First-principles data

- Ni2AuSn4(11-20) slab (R-3m), 10.5 Å film: r²SCAN E_vac − EF 4.56 eV
- CaTaNO2 (I4/mcm): HSE06 calculated largest eigenvalue gap in the neighborhood of the Fermi level 2.293 eV, calculated ε(lowest unoccupied) − ε(highest occupied) 2.293 eV; vs observed: CaTaNO2 (perovskite, Pnma): band gap = 2.4 eV
- TaRu5Si4(110) slab (P4/mmm), 8.2 Å film: r2SCAN+D3(BJ)-ATM+SOC DOS within ~0.2 eV of EF 0.396 states/eV per atom
- CuPt-ordered GaP0.5As0.5(11-20) slab (R3m), 5.9 Å film: HSEsol electron affinity (EA) 4.76 eV
- LaNiAgSi2(100) slab (P4/nmm), 4.2 Å film: PBEsol+DMFT long-time d-shell moment in the paramagnet (maximum over sites) 0.017 Bohr magnetons, maximum equal-time d-shell moment 1.007 Bohr magnetons, quasiparticle mass enhancement 1.046
- Li2Ba2SbBi(11-20) slab (P-6m2), 7.4 Å film: r²SCAN calculated smallest valence-to-conduction band gap at the same k-point 0.477 eV
- UFeAs2 (P4/nmm), (100) surface, 3.9 Å film: PBEsol (remark: doubtful) DOS within ~0.2 eV of EF 1.476 states/eV per atom, electron spin polarization in an energy window around EF 60.35 %, largest local magnetic moment (spin contribution) 1.118 Bohr magnetons
- V2MoO6(100) slab (P4_2/mnm), 4.7 Å film: PBEsol surface energy γ 1.21 J/m2
- SrLaCu2Ga12 (I4/mmm): PBEsol calculated band gap Eg 0.00 eV
- ZrIrFe (Imma): MACE-MPA-0 (machine-learned potential) atomic volume 16.0 Å3/atom
- Ga6PAs2Sb3 (P1), neutral v_Ga (site 2 of 6), 24-atom cell: HSE06 calculated ε(lowest unoccupied) − ε(highest occupied) 0.000 eV
- CsCaI3 (Cmcm), Br substituting for I (5-fold site), 1 in 18: BEEF-vdW (remark: doubtful: it includes the strain energy of another functional's geometry) substitutional energy -0.51 eV
- Pt3Al (P4/mbm), Ag_Al, 1 in 8: GAM DOS within ~0.4 eV of EF 0.675 states/eV per atom
- Ti8Al2C3NO2 (Cm): HSEsol calculated band gap Eg 0.00 eV
- Ca2ZrPt3Ge4 (P-4m2), neutral v_Pt (8-fold site), 30-atom cell, from the pure elements: optB88-vdW (remark: doubtful: it includes the strain energy of another functional's geometry) defect formation enthalpy ΔHf 2.48 eV
- V2MoIr (Fm-3m), Pt_Ir, 1 in 8: PBEsol DOS within ~0.4 eV of EF 1.159 states/eV per atom
- In3Ga5Se4S4 (P3m1), As substituting for Se (site 2 of 4), 1 in 12: r2SCAN+D3(BJ) a-axis lattice constant 3.749 angstrom, c 32.41 angstrom, average distance from the dopant site to its 3 nearest neighbors 2.605 angstrom, volumetric strain based on volume per atom -0.420 %
- LaMnNP (P4/nmm), neutral v_La, 32-atom cell, from the pure elements: r²SCAN defect formation enthalpy ΔHf 4.53 eV
- Sr3AsSb(100) slab (Pmmn), 4.7 Å film: HSEsol ionization potential (IP) 3.01 eV
- FeRhCoGa (F-43m), (110) surface, 8.2 Å film: HSE06 DOS within ~0.2 eV of EF 0.294 states/eV per atom, electron spin polarization in an energy window around EF 9.21 %, largest local magnetic moment (spin contribution) 3.496 Bohr magnetons
- Mg2Cd3S4Se(100) slab (Imm2), 8.2 Å film: PBEsol calculated band gap Eg 2.09 eV
- Zr5C2N3(110) slab (I4/mmm), 9.2 Å film: r2SCAN+rVV10 E_vac − EF 2.63 eV
- 6R-calcium disilicide (R-3m), Sr_Ca, 1 in 8: SevenNet-0 (machine-learned potential) substitutional energy 0.09 eV
- Sc7CoBr12 (R-3): B3LYP calculated largest eigenvalue gap in the neighborhood of the Fermi level 1.898 eV, calculated ε(lowest unoccupied) − ε(highest occupied) 1.067 eV
- Cu2InAlO4 (Pmma), Pb substituting for Cu (site 1 of 2), 1 in 8: PBEsol (remark: doubtful) calculated largest eigenvalue gap in the neighborhood of the Fermi level 0.573 eV
- Ta5Ni4P4 (P-1), neutral v_Ni, 26-atom cell, from the pure elements: r²SCAN defect formation enthalpy ΔHf 0.90 eV
- ScTiO(110) slab (P4/nmm), 6.6 Å film: PBEsol DOS within ~0.2 eV of EF 0.849 states/eV per atom
- Cd7HgSe8 (P3m1), neutral Cd vacancy (site 3 of 7), 48-atom cell, from the pure elements: PET-OMat-S (machine-learned potential) defect formation enthalpy ΔHf 2.91 eV
- La2Ru2Zn (C2/m): r²SCAN a-axis lattice constant 9.435 angstrom, lattice parameter b 5.987 angstrom, c 4.231 angstrom
- SrAuCuSi2(100) slab (I-4m2), 8.5 Å film: r²SCAN average nearest-neighbor distance 2.579 angstrom, slab thickness between the outermost nuclei 6.636 angstrom, smallest interatomic separation 2.395 angstrom
- Mg2NbPd3(101) slab (P4/mmm), 14.1 Å film: r²SCAN surface energy γ 1.73 J/m2
- Ti5Pt4Pd(110) slab (P4/mmm), 7.9 Å film: r²SCAN E_vac − EF 4.07 eV